Computed values

According to TPSS, a neutral vacant Ir site in C15 ScIr2 [Fd-3m] (24 atoms/cell) has an electronic density of states near the Fermi level (within about 0.4 eV) of 0.806 states/eV per atom. According to DFT (PBEsol), CaZnAsH [R-3m] has a theoretical min. direct gap of 1.686 eV. According to DFT (PBEsol), the (11-20) surface of ordered Mg2RhSn0.5Ge0.5 [P-6m2] (t_film = 11.0 Å) has an E_surf of 1.17 J/m^2. At the r2SCAN meta-GGA level, the (110) surface of CaScHf2N4 [Imma] (t_film = 9.1 Å) shows a nearest-neighbor distance averaged over all atoms of 2.190 Å, a separation of the film's two opposite outermost atomic planes of 7.332 Å and a shortest interatomic distance of 2.062 Å. At the DFT (PBEsol) level, KLi2AsBr6 [R-3] shows a lowest optical phonon frequency at Γ (imaginary shown as negative) of 57.11 cm⁻¹. At the DFT (PBEsol) level, the (100) surface of BaCaAsF [P4/nmm] (t_film = 9.4 Å) shows an E_surf of 0.59 J/m^2. According to HSE06 hybrid DFT, ordered CdSiSb0.5As1.5 [C2] has a Debye temperature Θ_D from the average sound velocity of 286.2 K. At the DFT (PBEsol) level, the (100) surface of ordered Mg0.5Cd0.25Zn0.25O [I-42m] (t_film = 11.8 Å) shows an E_vac − E_CBM of 5.91 eV. According to DFT (PBEsol), a neutral vacant O site (site 2 of 3) in IrAgBi2O8 [P2/m] (24-atom supercell, referenced to the pure elements) has an energy of formation of 1.53 eV. At the HSE06 hybrid DFT level, the (11-20) surface of Cs2KI3 [P-3m1] (t_film = 7.9 Å) shows a nearest-neighbor distance averaged over all atoms of 3.671 Å, a separation of the film's two opposite outermost atomic planes of 5.553 Å and a shortest interatomic distance of 3.497 Å. At the HSE06 hybrid DFT level, neutral Ga on the Zn site (site 2 of 2) in MgIr4Zn2Ga [P4/mmm] (32-atom supercell, referenced to the pure elements) (remark: doubtful: it includes the strain energy of another functional's geometry) shows an energy of formation of -1.23 eV. At the DFT (PBEsol) level, the (101) surface of Ti3Pd2 [P4/mmm] (5.6 Å film) shows a spin polarization near E_F of 5.52 % and a largest local spin magnetic moment μ_spin of 0.895 Bohr magnetons. At the r2SCAN meta-GGA level, Cu substituting for Sn in Sr3Sn2O7 [Cmcm] (1 in 4) shows a lattice parameter a of 20.33 Å, a unit-cell edge length b of 5.736 Å, a lattice parameter c of 5.663 Å, an average distance from the impurity site to the 6 nearest atoms of 1.964 Å and a volume change per atom of -3.076 %. At the r2SCAN meta-GGA level, TiV2WSi8 [P2] shows an electronic density of states near the Fermi level (within about 0.4 eV) of 0.368 states/eV per atom. At the HSE06 hybrid DFT level, a neutral vacant O site (3-fold site) in CdSnWO6 [P42nm] (36-atom supercell, referenced to the pure elements) (remark: doubtful: it includes the strain energy of another functional's geometry) shows an energy of formation of 3.35 eV. According to r2SCAN meta-GGA, Sn substituting for Ga in FeRhCoGa [F-43m] (1 in every 8 substituted) has an energy of substitution of 0.93 eV. At the r2SCAN+rVV10 level, Ta2NbMoSe8 [P-6m2] shows a ΔH_f of -0.89 eV/atom. According to DFT (PBEsol), Na substituting for Ca in CaNbO3 [R3c] (1 in every 6 substituted) has an energy of substitution of 1.02 eV. At the DFT (PBEsol) level, the (001) surface of EuI2 [Pnma] (t_film = 8.2 Å) shows a nearest-neighbor distance averaged over all atoms of 3.100 Å, a separation of the film's two opposite outermost atomic planes of 6.800 Å and a shortest interatomic distance of 3.037 Å. According to r2SCAN meta-GGA, Pt2Cu2Al [R-3m] has a lattice parameter a of 2.725 Å and a lattice parameter c of 32.16 Å. According to DFT (PBEsol), a neutral Hf interstitial in HfPd9Bi2 [P4/mmm] (24-atom cell, from the pure elements) has an energy of formation of 6.36 eV. At the r2SCAN meta-GGA level, a neutral Ti interstitial in Ti6CuAl [P-6m2] (24-atom cell, from the pure elements) shows an energy of formation of 2.07 eV. According to r2SCAN meta-GGA, FeCo3Ni2 [P3m1] has an electronic density of states near the Fermi level (within about 0.2 eV) of 0.820 states/eV per atom, a spin polarization near E_F of -67.91 % and a largest local spin magnetic moment μ_spin of 2.816 Bohr magnetons. According to optB88-vdW, In2GeO [Fdd2] (remark: doubtful: the average over energy may be far from the value at the Fermi level itself, and can even change the other way) has an electronic density of states near the Fermi level (within about 0.4 eV) of 0.150 states/eV per atom.